TaMoC2 (space group #44) / DFT-PBEsol / density of states within about 0.2 eV of the Fermi level 0.588 states/eV per atom / mean Fermi velocity 3.344 10⁵ m/s
TaCu (space group #166) / DFT-PBE / density of states within about 0.2 eV of the Fermi level 0.763 states/eV per atom / mean Fermi velocity 5.228 10⁵ m/s
PbSi2Ge3 (space group #156), ε_biax = +0.75% in the (0001) plane / DFT-PBE / density of states within about 0.2 eV of the Fermi level 0.136 states/eV per atom / energy relative to the unstrained cell 1.070 meV/atom / mean in-plane stress, positive in tension 0.840 GPa
Ir2Co3 (space group #71), (001) in-plane biaxial strain of -2.25%, no out-of-plane cell relaxation / DFT (r2SCAN) / density of states within about 0.2 eV of the Fermi level 1.019 states/eV per atom / spin polarisation near the Fermi level -34.06 % / largest spin moment on one atom 1.935 μB
CSi5 (space group #156) / DFT-PBEsol / density of states within about 0.2 eV of the Fermi level 0.141 states/eV per atom / shear modulus (Hill average) 55.73 GPa / Young's modulus (Hill average) 141.3 GPa / elastic constant C11 153.2 GPa / elastic constant C12 52.83 GPa / elastic constant C13 67.02 GPa
Ni2Si (space group #194), using the Ni2Ge cell parameters / DFT (LDA) / density of states within about 0.2 eV of the Fermi level 0.577 states/eV per atom / largest spin moment on one atom 0.000 μB
D023 HfAl3, (100) in-plane biaxial strain of +2.25%, no out-of-plane cell relaxation / DFT-PBE / density of states within about 0.2 eV of the Fermi level 0.292 states/eV per atom / energy relative to the unstrained cell 13.15 meV/atom / mean in-plane stress, positive in tension 5.189 GPa
LiAu3 (space group #139) / DFT-PBE / density of states within about 0.2 eV of the Fermi level 0.237 states/eV per atom / mean Fermi velocity 10.83 10⁵ m/s